{"formula": "ordered Sn0.5Ge0.5O2 (1 0 0) surface", "sg": "P-42_1m, No. 113", "case": "6.9 Å thick film", "xc": "DFT (PBE)", "ionisation energy [eV]": 7.8}
{"formula": "4H-tin(IV) sulfide", "sg": "P6_3mc, No. 186", "case": "two-dimensional structure, 2 ML", "xc": "PBE+D3", "ionisation energy [eV]": 6.7, "observed": "SnS2 (P-3m1): ionisation energy 6.44 eV (single crystal, 300 K, slight surface contamination, possible band bending, XPS)"}
{"formula": "Zr4PtZn", "sg": "C2/m", "case": "(100) surface, 5.4 Å film", "xc": "DFT (PBEsol)", "D(E) averaged from about 0.2 eV below to about 0.2 eV above EF [states/eV per atom]": 1.454}
{"formula": "VZrS4", "sg": "P2/m, No. 10", "xc": "PBE+D3(BJ)", "a-axis lattice constant [Å]": 5.558, "lattice parameter b [Å]": 3.418, "c-axis lattice parameter [Å]": 5.940, "ρ [g/cc]": 3.979, "mean nearest-neighbor separation [Å]": 2.414, "average bond length from Zr to its 6 closest atoms [Å]": 2.525}
{"formula": "1T-titanium diselenide", "case": "neutral missing titanium atom, 27 atoms per supercell", "xc": "PBE+D3(BJ)", "average outward displacement of the defect's nearest neighbors [Å]": -0.066, "maximum host-atom displacement [Å]": 0.091}
{"formula": "CrPtSe4", "case": "sheet", "xc": "DFT (r2SCAN)", "net magnetic moment μ [μ_B/atom]": 0.4}
{"formula": "ordered Ge0.5Si0.5C (1 1 0) surface", "sg": "I-42d, No. 122", "case": "H-terminated 7.9 Å slab", "xc": "DFT (PBE)", "ionisation energy [eV]": 4.8}
{"formula": "ordered Sn0.5Ge0.5Se0.5Te0.5 (11-20) surface", "sg": "R3m, No. 160", "case": "4.2 Å thick film", "xc": "DFT (PBE)", "computed E_gap [eV]": 0.8}
{"formula": "GaAl2P2N", "sg": "Imm2", "case": "(100) surface, 5.4 Å film", "xc": "DFT-LDA", "computed E_gap [eV]": 0.2}
{"formula": "wolframite-type scandium tantalate", "xc": "DFT (PBE)", "a-axis lattice constant [Å]": 4.832, "lattice parameter b [Å]": 5.748, "c-axis lattice parameter [Å]": 5.153, "ρ [g/cc]": 6.728, "mean nearest-neighbor separation [Å]": 1.971, "cell angle beta (conventional cell) [degrees]": 91.37}
{"formula": "ordered Sn0.5Ge0.5Te", "sg": "Pmn2_1, No. 31", "xc": "rev-vdW-DF2", "D(E) averaged from about 0.4 eV below to about 0.4 eV above EF [states/eV per atom]": 0.101}
{"formula": "Ga3In3Sb2As4 (0 1 0) surface", "sg": "Cm, No. 8", "case": "19.2 Å thick film", "xc": "DFT (PBEsol)", "γ_surf [J m⁻²]": 0.6}
{"formula": "SnPbSc2O6", "sg": "R3, No. 146", "case": "neutral hydrogen in an interstitial position, 30-atom supercell, elemental reference states", "xc": "DFT-LDA", "remark": "doubtful: it includes the strain energy of another functional's geometry", "energy of formation [eV]": 0.5}
{"formula": "Cu9Au2Pt (0001) surface", "sg": "P-3m1, No. 164", "case": "12.8 Å thick film", "xc": "PET-MAD-S 1.6 (machine-learned potential)", "γ_surf [J m⁻²]": 1.4}
{"formula": "Al2InP3", "sg": "P3m1, No. 156", "xc": "DFT (PBEsol)", "a-axis lattice constant [Å]": 3.962, "c-axis lattice parameter [Å]": 9.716, "ρ [g/cc]": 3.290, "mean nearest-neighbor separation [Å]": 2.390, "minimum atomic pair distance r_min [Å]": 2.352}
{"formula": "CuPt-ordered InGaAs2", "sg": "R3m", "case": "neutral As-on-Ga antisite, 28-atom cell", "xc": "DFT (r2SCAN)", "average outward displacement of the defect's nearest neighbors [Å]": 0.127, "maximum host-atom displacement [Å]": 0.189}
{"formula": "MgCa2Li", "sg": "Fm-3m, No. 225", "xc": "PET-OMat-S (machine-learned potential)", "atomic volume [A^3/atom]": 31}
{"formula": "LaBC", "sg": "I4mm, No. 107", "xc": "DFT (PBEsol)", "D(E) averaged from about 0.4 eV below to about 0.4 eV above EF [states/eV per atom]": 0.475}
{"formula": "PdRuGeSi", "sg": "P2_1, No. 4", "xc": "DFT-LDA", "remark": "doubtful: it includes the strain energy of another functional's geometry", "ΔEf [eV atom⁻¹]": -0.5}
{"formula": "cesium hexafluoroarsenate (CsAsF6)", "sg": "R-3, No. 148", "case": "(11-20)-oriented surface, 3.7 Å thick film", "xc": "HSE06@PBE", "electron affinity [eV]": 2.5}
{"formula": "ordered Sn0.5Ge0.5Se", "sg": "Pmc2_1, No. 26", "case": "two-dimensional structure, layer number N = 1", "xc": "HSE06@PBE", "remark": "doubtful", "electron affinity [eV]": 3.5}
{"formula": "ordered Mg0.5Zn0.5O (11-20) surface", "sg": "P3m1, No. 156", "case": "9.8 Å thick film", "xc": "PBE+D3(BJ)", "electron affinity [eV]": 3.6}
{"formula": "AuCo", "sg": "P4/mmm, No. 123", "xc": "TPSS", "atomic volume [A^3/atom]": 14}
{"formula": "scandium niobate (ScNbO4)", "sg": "Pc, No. 7", "xc": "DFT (PBE)", "atomic volume [A^3/atom]": 11}